Computed values

| Formula | Space group | Method | Remark | Formation energy from the elements [eV per atom] |
|---|---|---|---|---|
| Zr2SiGeO8 | I-4m2 | DFT-PBEsol | - | -2.96 |
| Co8P8Te5Se3 | P1 | hybrid DFT (HSE06) | - | -0.37 |
| TlGeSbBr6 | P312 | PET-OMat-S (machine-learned potential) | - | -0.82 |
| Ti4HfN5 | I4/mmm | hybrid DFT (HSE06) | doubtful: it includes the strain energy of another functional's geometry | -1.79 |
| ZnOsF6 | P3 | SOGGA | - | -1.72 |
| BiAcLi2RbSb | C2/m | hybrid DFT (HSE06) | - | -0.88 |
| Ti3InAl2 | P4/mmm | hybrid DFT (HSE06) | doubtful: it includes the strain energy of another functional's geometry | -0.38 |
| CoV2BaO8 | P-3 | r²SCAN+rVV10 | doubtful: it includes the strain energy of another functional's geometry | -2.31 |
| WReS4 | Pmmn | DFT (r2SCAN) | doubtful: it includes the strain energy of another functional's geometry | -0.64 |
| GaPt3Fe | C2/c | r²SCAN+rVV10 | doubtful: it includes the strain energy of another functional's geometry | -0.44 |
| W3VC4 | Fmm2 | r²SCAN-L | doubtful: it includes the strain energy of another functional's geometry | -0.20 |
| La2PdO2 | I4/mmm | DFT (LDA) | doubtful: it includes the strain energy of another functional's geometry | -2.65 |
| Pd2Pt5Mg | I4/mmm | r²SCAN+SOC | doubtful: it includes the strain energy of another functional's geometry | -0.33 |
| In6Ga2NAs7 | P1 | PET-OMat-S (machine-learned potential) | - | -0.05 |
| Ni3Au2CuSn6 | P-31m | r²SCAN+rVV10 | - | -0.18 |
| FeTi2 | I4/mmm | DFT (LDA) | doubtful: it includes the strain energy of another functional's geometry | -0.24 |